Calculated properties

Q: What does OFR2 give for TiNb2AlC3 (R3m)?
A: The calculated energy gap is 0.00 eV.